Calculated properties

Tb3Fe2N5 (Immm) by derived from VASP (r2SCAN) and from harmonic phonons (PBEsol) => CV per unit volume at 298 K from PBEsol harmonic phonons 2.63 MJ/(m³·K)